Calculations on PbCdGeO₄ [Pmc2₁] ((100) in-plane biaxial strain of +1.6%) with PBEsol yield a cell volume per atom of 14.2 A^3/atom.
With r²SCAN+D3(BJ), we obtain for ZrCu₂S₃ [C2/m] (remark: doubtful) a hole conductivity effective mass (directional harmonic mean) of 1.028 m0.